Computed values

Ta2TiC3 (space group I4/mmm), Zr substituting for Ti, 1 in 5 | PBEsol | substitution energy: 0.29 eV
CuPt-ordered InP0.5As0.5 (space group R3m, no. 160), Sn atom occupying an In lattice site (next to 3 As and 1 P), 1 in 14 | r2SCAN (remark: doubtful) | substitution energy: 1.01 eV
Al5 B1 N4 P2 (space group P3m1, no. 156), Se atom occupying a P lattice site (3-fold site), 1 in 8 | LDA | substitution energy: 1.31 eV
S1 Se1 Sn1 (space group P-3m1, no. 164), I atom occupying a Se lattice site, 1 in 8 | PBE+D3(BJ) (remark: doubtful) | substitution energy: -0.10 eV
Mo1 S2 Te2 W1 (space group P3m1, no. 156), P atom occupying a Te lattice site (next to 3 W), 1 in 8 | PBE (remark: doubtful: it includes the strain energy of another functional's geometry) | substitution energy: -0.08 eV
Ac4 Ge2 Hg1 Li1 (space group R-3m, no. 166), Zn atom occupying a Hg lattice site, 1 in 4 | r2SCAN | substitution energy: 0.42 eV
Sn3S2Se4, Bi substituting for Sn (next to 3 S and 3 Se) in a sheet, 1 in 9 | PBE | substitution energy: 0.97 eV
ordered RuGe0.75Si0.25 (space group R3, no. 146), Bi atom occupying a Si lattice site, 1 in 4 | r2SCAN (remark: doubtful) | substitution energy: 3.17 eV
Si2N2O (space group Cmc21), F substituting for O, 1 in 6 | LDA (remark: doubtful: it includes the strain energy of another functional's geometry) | substitution energy: 4.00 eV
Bi1 Cu1 O1 Te1 (space group P4/nmm, no. 129), Sb atom occupying a Te lattice site, 1 in 8 | PBE (remark: doubtful) | substitution energy: 0.61 eV
Sr2NCl (space group R-3m), S substituting for N, 1 in 7 | rev-vdW-DF2 (remark: doubtful: it includes the strain energy of another functional's geometry) | substitution energy: -1.15 eV
Mo3B (space group Cmcm), C substituting for B, 1 in 6 | r2SCAN | substitution energy: 1.07 eV
As2 Ga3 In3 P4 (space group P3m1, no. 156), Sb atom occupying an As lattice site (next to 4 In), 1 in 6 | PBE | substitution energy: 0.69 eV
B2 ScAl (space group Pm-3m, no. 221), Au atom occupying an Al lattice site, 1 in 16 | PBE | substitution energy: -0.48 eV
Nb2CP MAX phase, Mo atom occupying a Nb lattice site, 1 in 16 | PBEsol | substitution energy: 1.26 eV
LiZn3 (space group P63/mmc), Ga substituting for Li, 1 in 6 | PBEsol (remark: doubtful) | substitution energy: 0.72 eV
Ni1 Se1 Te1 (space group P3m1, no. 156), Co atom occupying a Ni lattice site, 1 in 9 | MACE-MPA-0 (machine-learned potential) (remark: doubtful: it includes the strain energy of another functional's geometry) | substitution energy: -0.03 eV
Al1 O4 Sc1 Zn1 (space group R3m, no. 160), Ti atom occupying a Sc lattice site, 1 in 4 | SevenNet-0 (machine-learned potential) | substitution energy: 1.83 eV
rhombohedral sodium niobium oxide (space group R3c, no. 161), F atom occupying an O lattice site, 1 in 18 | SevenNet-l3i5+D3(BJ) (machine-learned potential) | substitution energy: -0.92 eV
Ge3Sn3N8 (space group R-3m), Al substituting for Sn, 1 in 6 | SevenNet-l3i5 (machine-learned potential) | substitution energy: -2.99 eV
Ge2 Hf1 O8 Zr1 (space group I-4m2, no. 119), Sb atom occupying a Ge lattice site (site 1 of 2), 1 in 6 | SevenNet-0 (machine-learned potential) | substitution energy: 2.27 eV
ordered Ge0.5Si0.5S2 (space group I-4, no. 82), As atom occupying a S lattice site, 1 in 20 | LAK (remark: doubtful: it includes the strain energy of another functional's geometry) | substitution energy: 1.83 eV
Au5 Sb1 (space group R32, no. 155), Ge atom occupying a Sb lattice site, 1 in 4 | SCAN (remark: doubtful: it includes the strain energy of another functional's geometry) | substitution energy: -0.05 eV
nitrate of potash (space group R3m, no. 160), Na atom occupying a K lattice site, 1 in 7 | PBEsol (remark: doubtful: it includes the strain energy of another functional's geometry) | substitution energy: 0.54 eV